Calculated properties

Compound, Space group, Case, experimental value, Functional, Calculated band gap [eV]
Pb2Zn3S2Se3, R3m, -, -, PBE0, 1.5
V2O5, "P-1, triclinic", at 12 GPa, V2O5 (Pmmn) at ambient pressure: band gap = 2.2 eV (indirect), HISS, 3.7